Calculated properties

compound, case, functional, remark, ¹⁷O quadrupole coupling constant (C_Q) [MHz]
amorphous InGaZnO4 generated with a cooling rate of 3 K/ps, "O atom (bonded to 1 In and 2 Ga at 1.87 to 2.10 Å), defect-free, quenched sample 1", HSE06 on r²SCAN geometries, such values missed their lab check; a learned potential made the glass, 6.27